- cubic intermetallic CaAu₂In (space group Fm3̄m, cubic): PET-OMAD-S (machine-learned potential) (remark: without LO-TO splitting) highest zone-center phonon frequency 204 cm-1
- monoclinic strontium tantalum oxide (SrTa₂O₆) (space group C2/m, monoclinic), [100]–[010] shear strain: +2.4%: r2SCAN+D3(BJ)+SOC calculated band gap 4.68 eV; vs experiment: unstrained SrTa2O6 (phase not stated): band gap 4.4 eV (powder)